DFT results

monoclinic HfO2 in P21/c, N on O's site next to Zr on Hf's site, charge 0, spin 1/2, on the O site with 3 Hf at a mean 2.08 Å, about C1 symmetry by DD-PBE0 on HSE06 geometries (remark: this charge is never the stable one) => total net spin on hafnium atoms 0.01 electrons, total net spin on nitrogen atoms 0.84 electrons, total net spin on oxygen atoms 0.16 electrons, total net spin on zirconium atoms -0.01 electrons